Task: estimate the PBEsol result for MnNi3F8 in P2/m (ε_biax = -0.8% in the (001) plane).
Answer: V/N 11.2 Å³ per atom

Q: What does PBEsol give for CuAu2In3 in P3m1?
A: The V/N is 20.4 Å³ per atom.